LDA run on monoclinic Hf4Se3Te in C2 (remark: doubtful: it includes the strain energy of another functional's geometry) finished: energy of mixing from HfSe and HfTe in the I41md structure = 41.57 meV/atom